Simulation summary

r2SCAN+rVV10 gives Sn2Cd2AsP3 [C2] a linear strain along a (%) per 1% increase in volume of 0.34, a per cent change in b-axis length for a unit-cell volume change of 1 per cent of 0.33 and a Δc/c0 in percent at a ΔV/V0 of 1% of 0.32.
r²SCAN predicts that RuBiO4 [P21/c] has a linear strain along a (%) per 1% increase in volume of 0.46, a per cent change in b-axis length for a unit-cell volume change of 1 per cent of 0.22 and a Δc/c0 in percent at a ΔV/V0 of 1% of 0.29.
r2SCAN+rVV10 gives In2Zn3S6 [P3m1] a linear strain along a (%) per 1% increase in volume of 0.31 and a Δc/c0 in percent at a ΔV/V0 of 1% of 0.38.
r2SCAN+U gives Na2Mn(SO4)2·2H2O [P21/c] a linear strain along a (%) per 1% increase in volume of 0.27, a per cent change in b-axis length for a unit-cell volume change of 1 per cent of 0.42 and a Δc/c0 in percent at a ΔV/V0 of 1% of 0.28.
r²SCAN gives Sn2Hf [P6222] a linear strain along a (%) per 1% increase in volume of 0.37 and a Δc/c0 in percent at a ΔV/V0 of 1% of 0.27.
r²SCAN gives La2SiO5 [P21/c] a linear strain along a (%) per 1% increase in volume of 0.14, a per cent change in b-axis length for a unit-cell volume change of 1 per cent of 0.96 and a Δc/c0 in percent at a ΔV/V0 of 1% of -0.01.
r²SCAN gives ZrCoP [Pnma] a linear strain along a (%) per 1% increase in volume of 0.33, a per cent change in b-axis length for a unit-cell volume change of 1 per cent of 0.29 and a Δc/c0 in percent at a ΔV/V0 of 1% of 0.37.
r²SCAN predicts that marcasite-type RuP2 [Pnnm] has a linear strain along a (%) per 1% increase in volume of 0.24, a per cent change in b-axis length for a unit-cell volume change of 1 per cent of 0.29 and a Δc/c0 in percent at a ΔV/V0 of 1% of 0.47.
r2SCAN+U predicts that MnBaF5 [P212121] has a linear strain along a (%) per 1% increase in volume of 0.67, a per cent change in b-axis length for a unit-cell volume change of 1 per cent of 0.17 and a Δc/c0 in percent at a ΔV/V0 of 1% of 0.16.
r2SCAN+rVV10 predicts that PdSeO3 [P21/m] has a linear strain along a (%) per 1% increase in volume of 0.39, a per cent change in b-axis length for a unit-cell volume change of 1 per cent of -0.04 and a Δc/c0 in percent at a ΔV/V0 of 1% of 0.74.
r²SCAN gives Ga3Pb3Ge2SbO14 [P321] a linear strain along a (%) per 1% increase in volume of 0.38 and a Δc/c0 in percent at a ΔV/V0 of 1% of 0.24.
r2SCAN+rVV10 predicts that SnF4 [I4/mmm] has a linear strain along a (%) per 1% increase in volume of 0.13 and a Δc/c0 in percent at a ΔV/V0 of 1% of 0.73.
r2SCAN+U predicts that MoLaO4 [C2/c] has a linear strain along a (%) per 1% increase in volume of 0.38, a per cent change in b-axis length for a unit-cell volume change of 1 per cent of 0.46 and a Δc/c0 in percent at a ΔV/V0 of 1% of 0.30.
r2SCAN+U predicts that rhodonite (MnSiO3) has a linear strain along a (%) per 1% increase in volume of 0.36, a per cent change in b-axis length for a unit-cell volume change of 1 per cent of 0.31 and a Δc/c0 in percent at a ΔV/V0 of 1% of 0.39.
r²SCAN predicts that Ni4Sc3Si4 [Immm] has a linear strain along a (%) per 1% increase in volume of 0.34, a per cent change in b-axis length for a unit-cell volume change of 1 per cent of 0.32 and a Δc/c0 in percent at a ΔV/V0 of 1% of 0.34.
r²SCAN gives W2N [P63/mmc] a linear strain along a (%) per 1% increase in volume of 0.35 and a Δc/c0 in percent at a ΔV/V0 of 1% of 0.31.
r²SCAN predicts that V3GeC [Cmcm] has a linear strain along a (%) per 1% increase in volume of 0.26, a per cent change in b-axis length for a unit-cell volume change of 1 per cent of 0.52 and a Δc/c0 in percent at a ΔV/V0 of 1% of 0.22.
r²SCAN gives Ba2NbN3 [C2/c] a linear strain along a (%) per 1% increase in volume of 0.38, a per cent change in b-axis length for a unit-cell volume change of 1 per cent of 0.32 and a Δc/c0 in percent at a ΔV/V0 of 1% of 0.30.
r²SCAN gives ZrMgN2 [R-3m] a linear strain along a (%) per 1% increase in volume of 0.30 and a Δc/c0 in percent at a ΔV/V0 of 1% of 0.41.
r²SCAN gives La3Si6N11 [P4bm] a linear strain along a (%) per 1% increase in volume of 0.29 and a Δc/c0 in percent at a ΔV/V0 of 1% of 0.42.
r2SCAN+U predicts that CoSO4 [Pnma] has a linear strain along a (%) per 1% increase in volume of 0.11, a per cent change in b-axis length for a unit-cell volume change of 1 per cent of 0.45 and a Δc/c0 in percent at a ΔV/V0 of 1% of 0.44.
r²SCAN gives hexagonal CoSe a linear strain along a (%) per 1% increase in volume of 0.36 and a Δc/c0 in percent at a ΔV/V0 of 1% of 0.27.
r²SCAN predicts that Ca3RuO6 [R-3] has a linear strain along a (%) per 1% increase in volume of 0.28 and a Δc/c0 in percent at a ΔV/V0 of 1% of 0.43.
r²SCAN predicts that Rh3W [P63/mmc] has a linear strain along a (%) per 1% increase in volume of 0.36 and a Δc/c0 in percent at a ΔV/V0 of 1% of 0.27.